[PBE] monoclinic indium monotelluride [C2/m], (110) facet, 12.4 Å film (remark: doubtful: it includes the strain energy of another functional's geometry): surface energy = 0.1 J/m²